Calculated properties

| Compound | Symmetry | System | Functional | Result | lab value |
|---|---|---|---|---|---|
| Ta4NbC5 | R-3m | -1% uniaxial strain along [0001] | SevenNet-0 (machine-learned potential) | volume 11.3 Å³/atom | - |
| Fe₃Pt₂ | P4/mmm, no. 123 | magnetic moments reversed on every other (110) plane | PBEsol | volume 12.8 Å³/atom | - |
| Br₃Cs₂I₃Sn | Fmm2, no. 42 | sheared by +4.5% between the [001] and [010] axes | HSE06@PBE | theoretical band gap 1.08 eV | unstrained Br3Cs2I3Sn (cubic, Fm-3m): band gap 1.43 eV |
| InAlPAs | R3m | - | LDA | lattice constant a 4.039 Å; lattice constant c 19.90 Å; density 4.390 g/cm³; mean distance to the nearest neighbour 2.450 Å | - |